Compound & Space group & Case & Theory & Workfunction [eV] \\
\hline
TaVNbWO$_8$(100) slab & Imm2, #44 & 10.0 Å thick film & WC & 3.9 \\